Calculated properties

amorphous InGaZnO4 (a-InGaZnO4), O atom (bonded to 1 In and 2 Ga; 3.70 Å from the defect) at an O vacancy holding one H (charge +1; as H on metal; the missing O was bonded to 1 In, 2 Ga and 1 Zn; nearest metals Ga at 1.9 Å, Zn at 2.1 Å, In at 2.3 Å, Ga at 2.5 Å and Ga at 2.9 Å) by LAK on r2SCAN geometries (remark: such values missed their lab check; a learned potential made the glass) => NQCC C_Q for ¹⁷O 5.51 MHz